First-principles data

* trigonal BiScIrO₆ (P-31c): r²SCAN mean phonon frequency 334 1/cm, TD derived from the average phonon frequency 640 K, width of the widest forbidden frequency range between phonon bands 41 1/cm, ZPE 62.0 meV per atom, cv at 298 K 0.324 J/(g K)
* Ba3V2Se8 (R-3m): r2SCAN+rVV10 (remark: has imaginary modes) minimum phonon frequency (negative if imaginary) -33 1/cm, phonon cutoff frequency 428 1/cm, highest LO phonon frequency at Γ 427 1/cm
* trigonal Ta₂N (ditantalum nitride) (P-31m): r²SCAN a-axis CTE at room temperature 5.2 10⁻⁶/K, b-axis CTE at room temperature 5.2 10⁻⁶/K, lattice thermal expansion coefficient (1/c)(dc/dT) at room temperature 4.8 10⁻⁶/K; vs experiment: Ta2N (hexagonal, P63/mmc): linear thermal expansion coefficient 5.2 10⁻⁶/K; Ta2N (phase not stated): linear thermal expansion coefficient 5.2 10⁻⁶/K (293 to 1273 K, porosity 5.4%)
* monoclinic NiGa₂S₄ (nickel gallium sulfide) (C2), at 600 K: r²SCAN cubic force at classical thermal amplitudes (% of harmonic) 27, 4ph percentage of the scattering rate of heat-carrying modes 15, 100 × κC/(κP + κC) 10
* tetragonal HfNiAu (I4mm): r²SCAN phonon energy at which the cumulative resistivity at 77 K reaches 50% of its total 14 meV
* Mg2CdTeSe2 (Cmc21): r2SCAN+rVV10 square root of the per-axis mean-square displacement (MSD) of Mg at 0 K 0.062 Å, square root of the per-axis mean-square displacement (MSD) of Cd at 0 K 0.048 Å, square root of the per-axis mean-square displacement (MSD) of Te at 0 K 0.043 Å, square root of the per-axis mean-square displacement (MSD) of Se at 0 K 0.047 Å
* orthorhombic AgAlS₂ (silver aluminium sulfide) (Pna2₁): r²SCAN square root of the a-axis mean-square displacement of Ag at 298 K 0.176 Å, u_rms(Ag) along b at 298 K 0.165 Å, √⟨u_c²⟩ of Ag at 298 K 0.151 Å, square root of the a-axis mean-square displacement of Al at 298 K 0.102 Å, u_rms(Al) along b at 298 K 0.102 Å, √⟨u_c²⟩ of Al at 298 K 0.100 Å
* Sc4C3 (I-43d): r2SCAN with spin–orbit coupling (remark: The undoped crystal's own electrons and holes change the coefficient by 10 μV/K or more up to 10¹⁸ per cm³ at 600 K and up to 10¹⁹ at 900 K, and the second set's often at heavier doping and lower temperature too. Those values hang on the gap, and on giving electrons and holes the same relaxation time. r2SCAN usually makes a gap too narrow. HSE06 gives these bands a gap of 1.01 eV) intrinsic S at room temperature (DOS scattering model) 668 μV/K, intrinsic S at T = 600 K (DOS scattering model) 458 μV/K, intrinsic S at T = 900 K (DOS scattering model) 340 μV/K
* rhombohedral Sn₃GeTe₄ (R3m): r2SCAN+rVV10 Sn-projected ⟨ωph⟩ 78 1/cm, Ge-projected ⟨ωph⟩ 106 1/cm, Te-projected ⟨ωph⟩ 86 1/cm
* hexagonal Sc₃PdAu₂In₃ (P-62m): r²SCAN square root of the per-axis mean-square displacement (MSD) of Sc at 298 K 0.092 Å, square root of the per-axis mean-square displacement (MSD) of Pd at 298 K 0.092 Å, square root of the per-axis mean-square displacement (MSD) of Au at 298 K 0.097 Å, square root of the per-axis mean-square displacement (MSD) of In at 298 K 0.087 Å
* hexagonal InGaS₃ (P6₁), at 300 K: r²SCAN phonon thermal conductivity in the a direction inside one 100 nm grain 1.4 W/m-K, intragrain lattice thermal conductivity along b for a grain size of 100 nm 1.4 W/m-K, κL along c in a single 100 nm grain 1.8 W/m-K
* perovskite neodymium scandate, conduction-band electrons: r2SCAN with spin–orbit coupling maximum power factor divided by relaxation time at room temperature 16 ×10¹⁰ W/(m K² s), maximum power factor divided by relaxation time at 600 K 39 ×10¹⁰ W/(m K² s), maximum power factor divided by relaxation time at 900 K 48 ×10¹⁰ W/(m K² s)